G₀W₀@HSE06 with spin-orbit coupling predicts that AgIn4As3 (P-3m1) (start: HSE06) has an energy margin of the topological classification (G0W0) of 0.26 eV, an E_inv (G0W0, negative for inverted bands) of -0.41 eV and a lasting inversion energy from one-shot GW of -0.26 eV.
G₀W₀@HSE06 with spin-orbit coupling gives InGaGe2Te (Imma) (start: HSE06) an energy margin of the topological classification (G0W0) of 0.58 eV, an E_inv (G0W0, negative for inverted bands) of -0.58 eV and a lasting inversion energy from one-shot GW of -0.58 eV.
G₀W₀@HSE06 with spin-orbit coupling predicts that HgGeSb2 (I-42d) (start: HSE06) has an energy margin of the topological classification (G0W0) of 0.13 eV, an E_inv (G0W0, negative for inverted bands) of -0.88 eV and a lasting inversion energy from one-shot GW of -0.13 eV.
G₀W₀@HSE06 with spin-orbit coupling gives Bi2PoTe2 (P21/m) (start: HSE06) an energy margin of the topological classification (G0W0) of 0.23 eV, an E_inv (G0W0, negative for inverted bands) of -0.70 eV and a lasting inversion energy from one-shot GW of -0.23 eV.
G0W0's levels and their symmetry (from r2SCAN, with HSE06's spin-orbit coupling) predicts that ZnInSbTe (R3m) (start: r²SCAN) has an energy margin of the topological classification (G0W0) of 0.36 eV and an E_inv (G0W0, negative for inverted bands) of -0.36 eV.
G₀W₀@HSE06 with spin-orbit coupling predicts that Sr3Sn (Pm-3m) (start: HSE06) has an energy margin of the topological classification (G0W0) of 0.00 eV, an E_inv (G0W0, negative for inverted bands) of -1.11 eV and a lasting inversion energy from one-shot GW of 0.00 eV.
G₀W₀@HSE06 with spin-orbit coupling predicts that MgCdSb2 (P42/mmc) (start: HSE06) has an energy margin of the topological classification (G0W0) of 0.48 eV, an E_inv (G0W0, negative for inverted bands) of -0.77 eV and a lasting inversion energy from one-shot GW of -0.48 eV.
G₀W₀@HSE06 with spin-orbit coupling predicts that HfZr2Se4 (Pnnm) (start: HSE06) has an energy margin of the topological classification (G0W0) of 0.36 eV, an E_inv (G0W0, negative for inverted bands) of -0.92 eV and a lasting inversion energy from one-shot GW of -0.36 eV.
G₀W₀@HSE06 with spin-orbit coupling predicts that MgSb4Te4 (P-3m1) (start: HSE06) has an energy margin of the topological classification (G0W0) of 0.34 eV and an E_inv (G0W0, negative for inverted bands) of -0.37 eV.
G₀W₀@HSE06 with spin-orbit coupling gives HfPtGe (Pnma) (start: HSE06) an energy margin of the topological classification (G0W0) of 1.26 eV, an E_inv (G0W0, negative for inverted bands) of -2.33 eV and a lasting inversion energy from one-shot GW of -1.26 eV.
G₀W₀@HSE06 with spin-orbit coupling predicts that Bi2Ge2Te2Se3 (P-3m1) (start: HSE06) has an energy margin of the topological classification (G0W0) of 0.10 eV and an E_inv (G0W0, negative for inverted bands) of 0.10 eV.
G₀W₀@HSE06 with spin-orbit coupling gives BiSbTe3 (P21/m) (start: HSE06) an energy margin of the topological classification (G0W0) of 0.03 eV, an E_inv (G0W0, negative for inverted bands) of -0.03 eV and a lasting inversion energy from one-shot GW of -0.03 eV.